* Mo_4 cluster on fluorinated α-Al2O3(0001) (15.3 bridging F/nm²), adsorbed without reacting with the surface: HSE06+D3(BJ)//r²SCAN+rVV10 (remark: the same calculation in r2SCAN+rVV10 missed its lab check; the flat form isn't level) energy of the heaped or upright form less the flat-lying form 0.20 eV